First-principles data

With DFT (r2SCAN), we obtain for germanium replacing tin in A15 V3Sn (substitution level 1/8) a substitution energy of -1.05 eV. Calculations on lithium replacing zinc (next to 1 S and 3 Se) in Cd2Zn3SSe4 [C2] (substitution level 1/9) with PET-OMAD-S (machine-learned potential) yield a substitution energy of -0.18 eV. Calculations on gold replacing platinum (4-fold site) in Y2Pt3ZnGa4 [C222] (substitution level 1/9) with optB88-vdW (remark: doubtful: it includes the strain energy of another functional's geometry) yield a substitution energy of 0.75 eV. With hybrid DFT (HSE06), we obtain for tellurium replacing sulfur (site 2 of 3) in BeZn5S3Se3 [Cm] (substitution level 1/9) a substitution energy of 0.98 eV.